Computed values

Compound	System	Method	Remark	Result
180° DW on (010) in o-ZrO2 (Pca21)	tetragonal distortion pattern preserved, polar layers aligned, strain perpendicular to the polar axis of 0% along a and -1.5% along b	HSE06 on r2SCAN+rVV10 geometries	not checked against measurements	calculated band gap (of a single domain, on the supercell's k-mesh) 5.50 eV; calculated band gap (with the walls, on the supercell's k-mesh) 5.43 eV; valence band edge relative to the single-domain value 0.09 eV; CBM relative to the single-domain CBM 0.02 eV
tetragonal (P42/nmc) ZrO2:La with La at a cation-site fraction of 6.25% and compensating V_O at an O-site fraction of 1.56%	epitaxial constraint: polar phase (111), biaxial strain -1%, orientation of lowest energy for this phase, 1 SQS, Zr30La2O63	HSE06 on r2SCAN+rVV10 geometries	not checked against measurements	calculated band gap (counting any defect levels) 5.48 eV
wurtzite ZnO with Sn on 4.17% of the cation sites and compensating vacancies on 4.17% of the cation sites	stress-free, one quasi-random Zn44Sn2O48 cell	DFT (LDA)	the same calculation in HSE06 missed its lab check	calculated band gap (counting any defect levels) 0.53 eV
monoclinic (P21/c) Hf0.5Zr0.5O2 with Gd on 6.25% of the cation sites and compensating vacancies on 1.56% of the O sites	clamped to the polar phase's (111) plane at +2% biaxial strain, in its own lowest orientation, one quasi-random Hf15Zr15Gd2O63 cell	r2SCAN+rVV10	not checked against measurements; 4f levels left out	calculated band gap (counting any defect levels) 4.11 eV
rutile TiO2 with 1 Be for Ti and 2 interstitial H in 16 formula units	lowest arrangement found, stress-free, space group P1	HSE06 on r2SCAN+rVV10 geometries	not checked against measurements; the rutile cell is partly reconstructed; the rutile cell can't hold a distortion that may lower it	calculated band gap 3.56 eV
wurtzite Al0.67Sc0.33N with germanium substituted on 18.8% of cation sites and a compensating cation-vacancy concentration of 6.25% of cation sites	unstressed, disorder represented by a single Al20Sc16Ge9N48 quasirandom cell	HSE06 on r2SCAN+rVV10 geometries	this method missed its lab check	calculated band gap (counting any defect levels) 3.33 eV
Zr-alloyed SrTiO3 perovskite with 7 Zr on the Ti sublattice per 8 formula units	single quasirandom supercell with P-1 symmetry at zero stress	DD-PBE0 on r2SCAN+rVV10 geometries	not checked against measurements	calculated band gap 4.98 eV
tetragonal (P42/nmc) ZrO2 with Al on 12.5% of the cation sites and compensating vacancies on 3.12% of the O sites, with the dopants filling adjacent cation planes in turn, normal to the polar phase's a axis	stress-free, Zr28Al4O62 cell	hybrid DFT (HSE06)	not checked against measurements; the tetragonal cell is distorted, and is tetragonal only on average	calculated band gap (counting any defect levels) 5.55 eV